DFT results

YScSi2O7 (space group C2), +1.5% biaxial strain in the (001) plane; LDA; average electron effective mass 1.98 m0
GeSi3O8 (space group P312); GGA-PBEsol; atomic volume 16 Å^3/atom
CdVAsO6 (space group P-1); r²SCAN (remark: doubtful: it includes the strain energy of another functional's geometry); ΔHf -1.8 eV/atom
trigonal Cd4Mg2S5Se (space group #156); GGA-PBE; ΔHf -0.9 eV/atom
trigonal ordered Ge0.5Si4.5C (space group #156), +0.75% biaxial strain in the (0001) plane; PET-MAD-S 1.6 (machine-learned potential); atomic volume 17 Å^3/atom
GeSi7C8 (space group P3m1), +0.75% uniaxial strain along [0001]; GGA-PBE; average electron effective mass 0.36 m0
cubic Si5C3 (space group #215); GGA-PBEsol; atomic volume 13 Å^3/atom
Ga5P3As2 (space group R3m); vdW-DF2 (remark: doubtful: it includes the strain energy of another functional's geometry); ΔHf -0.3 eV/atom
orthorhombic ordered In0.5Al0.5N (space group #26), +2.4% biaxial strain in the (001) plane; GGA-PBE; longest Al bond length in the first coordination shell 1.981 Å; (001) out-of-plane strain -1.421 %
monoclinic AlSc2YN4 (space group #5); WC (remark: doubtful: the gap is so narrow that the bands may be inverted); average electron effective mass 0.26 m0
rhombohedral Ga2Co3Mn3 (space group #166), +2.4% biaxial strain in the (0001) plane, other dimensions held; GGA-PBE (remark: doubtful); average nearest-neighbor distance ⟨dNN⟩ 2.506 Å; d_min(Co–first shell) 2.468 Å; longest Co bond length in the first coordination shell 2.565 Å
Cs2Zn3N2Se (space group P6/mmm), at 1.5 GPa; HSE06@PBE; theoretical VBM–CBM gap 1.1 eV
monoclinic Hg2Pb3Te5 (space group #12), -2.4% biaxial strain in the (100) plane; GGA-PBEsol; longest Pb bond length in the first coordination shell 3.190 Å; (100) out-of-plane strain 3.098 %
tetragonal potassium tetrafluorogallate (KGaF4) (space group #140); GGA-PBE (remark: doubtful); average nearest-neighbor distance ⟨dNN⟩ 1.986 Å; cell parameter a 5.667 Å; unit cell dimension c 11.93 Å; ⟨d⟩ from the Ga site to its 4 NNs 1.838 Å
monoclinic Al2GaSb3 (space group #9); GGA-PBEsol; atomic volume 29 Å^3/atom
orthorhombic GaTlSeTe (space group #69); GGA-PBEsol; cell parameter a 6.598 Å; cell length b 11.38 Å; unit cell dimension c 11.72 Å; volumetric mass density 7.253 g/cm3; average nearest-neighbor distance ⟨dNN⟩ 2.715 Å; d_min(Se–first shell) 2.457 Å
orthorhombic Ga3InAs2Sb2 (space group #35); LDA; theoretical VBM–CBM gap 0.0 eV
orthorhombic TiBaS2H2 (space group #25); GGA-PBE; theoretical VBM–CBM gap 0.7 eV
monoclinic aluminum niobate, -4.5% biaxial strain in the (001) plane; HSEsol; theoretical VBM–CBM gap 5.2 eV
rhombohedral Nb2LiCsO6 (space group #160); GGA-PBE; direction-averaged hole mass mh (harmonic mean) 1.894 m0
tetragonal FeMgO2 (space group #123); GGA-PBEsol; magnetic moment per atom 0.7 Bohr magnetons per atom
trigonal AlGa2P3 (space group #156); PBE0@PBE; theoretical Eg^dir 3.296 eV
cubic ScGe2TaO6 (space group #225); MACE-MPA-0 (machine-learned potential); atomic volume 13 Å^3/atom
YScO3 (space group R32); r²SCAN (remark: without LO-TO splitting); highest optical phonon frequency at Γ 612 1/cm